HSE06 run on orthorhombic Ga3GeSe2 (space group Immm) finished: electronic DOS in a window of about ±0.2 eV centered on the Fermi energy = 0.193 states/eV per atom, G_VRH = 39.47 GPa, VRH-averaged elastic modulus E = 98.02 GPa, Poisson's ratio (Voigt–Reuss–Hill average) = 0.242, vL (polycrystal) = 4.360 km s⁻¹, S-wave velocity of the polycrystalline material = 2.545 km s⁻¹
AM05 run on alpha′-Ag3In (space group Pm-3m), +1% uniaxial strain along [111], other dimensions held finished: electronic DOS in a window of about ±0.2 eV centered on the Fermi energy = 0.298 states/eV per atom, Fermi velocity averaged over the Fermi surface = 12.15 10⁵ m/s
rVV10 run on trigonal TiHfSSe3 (space group P3m1) finished: electronic DOS in a window of about ±0.2 eV centered on the Fermi energy = 0.171 states/eV per atom
r²SCAN run on tetragonal ZrTaSi (space group I4/mmm), +3% shear strain between [001] and [100] finished: electronic DOS in a window of about ±0.2 eV centered on the Fermi energy = 0.476 states/eV per atom, energy difference ΔE with respect to the unstrained lattice = 4.679 meV per atom, τ = 2.749 GPa
HSE06 run on orthorhombic WVSiN (space group Pmm2) finished: electronic DOS in a window of about ±0.2 eV centered on the Fermi energy = 0.334 states/eV per atom, Fermi velocity averaged over the Fermi surface = 4.141 10⁵ m/s
HSE06 run on tetragonal Hf4CuZn (space group P4/mmm) finished: electronic DOS in a window of about ±0.2 eV centered on the Fermi energy = 0.428 states/eV per atom, G_VRH = 70.26 GPa, VRH-averaged elastic modulus E = 175.2 GPa, c11 = 209.8 GPa, c12 = 50.41 GPa, c13 = 88.57 GPa
HSE06 run on tetragonal NiZnAl (space group P42/mmc), on the lattice of NiZnGa finished: electronic DOS in a window of about ±0.2 eV centered on the Fermi energy = 0.281 states/eV per atom, largest atomic spin magnetic moment = 0.029 Bohr magnetons
vdW-DF3-opt2 run on tetragonal Ti2TaVGe2 (space group P-4m2), on the lattice of Ti2ZrVGe2 finished: electronic DOS in a window of about ±0.2 eV centered on the Fermi energy = 0.602 states/eV per atom